First-principles data

| crystal | symmetry | case | functional | remark | result |
|---|---|---|---|---|---|
| reaction Al(N(CH3)2)(Me-amd)* → Al(N(CH3)2)* + Me-amd* on Al-terminated θ-CuAl2(001) | - | Me-amd: N,N'-dimethylacetamidinate | harmonic transition-state theory on RPBE//rev-vdW-DF2 | - | log₁₀ of the forward rate constant kf (s⁻¹) at 200 °C 9.9; log₁₀ of the forward rate constant kf (s⁻¹) at 300 °C 10.5; log₁₀ of the forward rate constant kf (s⁻¹) at 400 °C 11.0; log₁₀(k_−1/s⁻¹), reverse step, per site with θ = 1 for each reacting adsorbate, T = 300 °C 3.7 |
| Cu | Fm-3m, cubic | C_i–Cl_Cu defect pair, 108-site cell, 2.74 Å separation, no common host neighbours, C with 5 Cu neighbours | r²SCAN | not checked against measurements | binding energy of the complex (positive if association is favoured) -0.288 eV |